First-principles data

| compound | case | functional | remark | activation barrier [eV] |
|---|---|---|---|---|
| amorphous HfO2 with 6.7 OH per nm² | reaction C3H3N2* + H* → imidazole at a full inhibitor layer of imidazole (bound by imidazole + OH* → C3H3N2* + H2O; 3.3 per nm²), 1.19 nm² cell | r²SCAN+rVV10 | this method missed its lab check on layers' densities and losses; one patch of a glass that a learned potential made | 0.13 |